a Si adatom on Al(111) was studied in r²SCAN+rVV10, where its distance to the nearest Al atom (at its lowest site) equals 2.45 Å, its height above the clean surface's outermost atom (at its lowest site) equals 1.76 Å, its magnitude of its Hirshfeld spin moment (at its lowest site) equals 0.00 μB and its energy in the hcp hollow less that in the fcc hollow equals -0.010 eV.